Simulation summary

According to r²SCAN+U, Cu3FeRh4O9 (space group P-6m2) has a calculated density of 6.77 g cm⁻³ and a formation energy with respect to competing phases of 17 meV atom⁻¹.